Simulation summary

crystal  system  method  cleavage energy Ecl [J/m^2]
tetradymite-type Sb2SeTe2  sheet, 2 layers  PBE+D3(BJ)  0.48